Simulation summary

Q: What does DFT-r2SCAN give for Hf3Cu4Si2 (space group P-62m)?
A: The mean phonon frequency ⟨ω⟩ for Hf atoms is 122 cm⁻¹, the mean phonon frequency ⟨ω⟩ for Cu atoms is 173 cm⁻¹ and the mean phonon frequency ⟨ω⟩ for Si atoms is 340 cm⁻¹.

Task: estimate the DFT-r2SCAN result for Ca3(BH4)3(BO3) (calcium borohydride borate) (space group #36).
Answer: mean phonon frequency ⟨ω⟩ for Ca atoms 183 cm⁻¹, mean phonon frequency ⟨ω⟩ for H atoms 1319 cm⁻¹, mean phonon frequency ⟨ω⟩ for B atoms 661 cm⁻¹ and mean phonon frequency ⟨ω⟩ for O atoms 475 cm⁻¹

Task: estimate the r²SCAN+U result for Ag3MnF7 (space group #8).
Answer: mean phonon frequency ⟨ω⟩ for Ag atoms 98 cm⁻¹, mean phonon frequency ⟨ω⟩ for Mn atoms 290 cm⁻¹ and mean phonon frequency ⟨ω⟩ for F atoms 248 cm⁻¹

Task: estimate the DFT-r2SCAN result for La3InS6 (space group #18).
Answer: mean phonon frequency ⟨ω⟩ for La atoms 111 cm⁻¹, mean phonon frequency ⟨ω⟩ for In atoms 116 cm⁻¹ and mean phonon frequency ⟨ω⟩ for S atoms 216 cm⁻¹

Task: estimate the DFT-r2SCAN result for CaMn2P2 (space group #164).
Answer: mean phonon frequency ⟨ω⟩ for Ca atoms 178 cm⁻¹, mean phonon frequency ⟨ω⟩ for Mn atoms 176 cm⁻¹ and mean phonon frequency ⟨ω⟩ for P atoms 263 cm⁻¹

Task: estimate the DFT-r2SCAN result for ErPtSb (space group F-43m).
Answer: mean phonon frequency ⟨ω⟩ for Er atoms 122 cm⁻¹, mean phonon frequency ⟨ω⟩ for Pt atoms 96 cm⁻¹ and mean phonon frequency ⟨ω⟩ for Sb atoms 136 cm⁻¹

Task: estimate the DFT-r2SCAN result for norsethite barium magnesium carbonate (space group #167).
Answer: mean phonon frequency ⟨ω⟩ for Ba atoms 92 cm⁻¹, mean phonon frequency ⟨ω⟩ for Mg atoms 319 cm⁻¹, mean phonon frequency ⟨ω⟩ for C atoms 1018 cm⁻¹ and mean phonon frequency ⟨ω⟩ for O atoms 498 cm⁻¹

Q: What does r²SCAN+U give for Sr2NiTeO6 (space group P21/c)?
A: The mean phonon frequency ⟨ω⟩ for Sr atoms is 136 cm⁻¹, the mean phonon frequency ⟨ω⟩ for Ni atoms is 211 cm⁻¹, the mean phonon frequency ⟨ω⟩ for Te atoms is 268 cm⁻¹ and the mean phonon frequency ⟨ω⟩ for O atoms is 413 cm⁻¹.

Q: What does DFT-r2SCAN give for MgSnN2 (magnesium tin nitride) (space group #122)?
A: The mean phonon frequency ⟨ω⟩ for Mg atoms is 328 cm⁻¹, the mean phonon frequency ⟨ω⟩ for Sn atoms is 187 cm⁻¹ and the mean phonon frequency ⟨ω⟩ for N atoms is 527 cm⁻¹.

Q: What does r²SCAN+rVV10 give for Ba4SnTe5 (space group #79)?
A: The mean phonon frequency ⟨ω⟩ for Ba atoms is 82 cm⁻¹, the mean phonon frequency ⟨ω⟩ for Sn atoms is 66 cm⁻¹ and the mean phonon frequency ⟨ω⟩ for Te atoms is 81 cm⁻¹.

Task: estimate the r²SCAN+rVV10 result for Zr2Br3Cl3 (space group #189).
Answer: mean phonon frequency ⟨ω⟩ for Zr atoms 170 cm⁻¹, mean phonon frequency ⟨ω⟩ for Br atoms 114 cm⁻¹ and mean phonon frequency ⟨ω⟩ for Cl atoms 180 cm⁻¹

Task: estimate the DFT-r2SCAN result for Ti3NbC4 (space group #65).
Answer: mean phonon frequency ⟨ω⟩ for Ti atoms 291 cm⁻¹, mean phonon frequency ⟨ω⟩ for Nb atoms 220 cm⁻¹ and mean phonon frequency ⟨ω⟩ for C atoms 586 cm⁻¹

Q: What does DFT-r2SCAN give for CuMnSnS4 (space group #74)?
A: The mean phonon frequency ⟨ω⟩ for Cu atoms is 121 cm⁻¹, the mean phonon frequency ⟨ω⟩ for Mn atoms is 177 cm⁻¹, the mean phonon frequency ⟨ω⟩ for Sn atoms is 133 cm⁻¹ and the mean phonon frequency ⟨ω⟩ for S atoms is 244 cm⁻¹.

Task: estimate the DFT-r2SCAN result for SrAu2Ga2 (space group #129).
Answer: mean phonon frequency ⟨ω⟩ for Sr atoms 103 cm⁻¹, mean phonon frequency ⟨ω⟩ for Au atoms 72 cm⁻¹ and mean phonon frequency ⟨ω⟩ for Ga atoms 141 cm⁻¹

Q: What does DFT-r2SCAN give for Zr2Pd2GaSb (space group #122)?
A: The mean phonon frequency ⟨ω⟩ for Zr atoms is 171 cm⁻¹, the mean phonon frequency ⟨ω⟩ for Pd atoms is 149 cm⁻¹, the mean phonon frequency ⟨ω⟩ for Ga atoms is 154 cm⁻¹ and the mean phonon frequency ⟨ω⟩ for Sb atoms is 144 cm⁻¹.

Task: estimate the DFT-r2SCAN result for MgPtSc2O6 (space group #148).
Answer: mean phonon frequency ⟨ω⟩ for Mg atoms 327 cm⁻¹, mean phonon frequency ⟨ω⟩ for Pt atoms 200 cm⁻¹, mean phonon frequency ⟨ω⟩ for Sc atoms 280 cm⁻¹ and mean phonon frequency ⟨ω⟩ for O atoms 462 cm⁻¹

Q: What does DFT-r2SCAN give for Ba4OF6 (space group #137)?
A: The mean phonon frequency ⟨ω⟩ for Ba atoms is 106 cm⁻¹, the mean phonon frequency ⟨ω⟩ for O atoms is 303 cm⁻¹ and the mean phonon frequency ⟨ω⟩ for F atoms is 209 cm⁻¹.

Task: estimate the r²SCAN+rVV10 result for KCaBr3 (potassium calcium bromide) (space group #62).
Answer: mean phonon frequency ⟨ω⟩ for K atoms 101 cm⁻¹, mean phonon frequency ⟨ω⟩ for Ca atoms 180 cm⁻¹ and mean phonon frequency ⟨ω⟩ for Br atoms 86 cm⁻¹

Q: What does DFT-r2SCAN give for TbMgNi (space group #63)?
A: The mean phonon frequency ⟨ω⟩ for Tb atoms is 94 cm⁻¹, the mean phonon frequency ⟨ω⟩ for Mg atoms is 180 cm⁻¹ and the mean phonon frequency ⟨ω⟩ for Ni atoms is 135 cm⁻¹.

Task: estimate the r²SCAN+rVV10 result for BiCuO2 (space group #11).
Answer: mean phonon frequency ⟨ω⟩ for Bi atoms 105 cm⁻¹, mean phonon frequency ⟨ω⟩ for Cu atoms 174 cm⁻¹ and mean phonon frequency ⟨ω⟩ for O atoms 398 cm⁻¹

Q: What does r²SCAN+rVV10 give for Tb7MnBr12 (space group #148)?
A: The mean phonon frequency is 108 cm⁻¹, the Debye temperature θ_D from the average phonon frequency is 207 K, the widest gap in the phonon density of states is 37 cm⁻¹, the zero-point vibrational energy (ZPVE) is 20.0 meV atom⁻¹ and the c_v at 298 K is 0.228 J g⁻¹ K⁻¹.

Q: What does DFT-r2SCAN give for DyRh4B4 (space group #137)?
A: The mean phonon frequency ⟨ω⟩ for Dy atoms is 100 cm⁻¹, the mean phonon frequency ⟨ω⟩ for Rh atoms is 168 cm⁻¹ and the mean phonon frequency ⟨ω⟩ for B atoms is 457 cm⁻¹.

Q: What does DFT-r2SCAN give for NaLi2AsO4 (space group #31)?
A: The mean phonon frequency ⟨ω⟩ for Na atoms is 197 cm⁻¹, the mean phonon frequency ⟨ω⟩ for Li atoms is 421 cm⁻¹, the mean phonon frequency ⟨ω⟩ for As atoms is 329 cm⁻¹ and the mean phonon frequency ⟨ω⟩ for O atoms is 455 cm⁻¹.

Q: What does DFT-r2SCAN give for Ca3PN (space group #62)?
A: The mean phonon frequency ⟨ω⟩ for Ca atoms is 189 cm⁻¹, the mean phonon frequency ⟨ω⟩ for P atoms is 190 cm⁻¹ and the mean phonon frequency ⟨ω⟩ for N atoms is 393 cm⁻¹.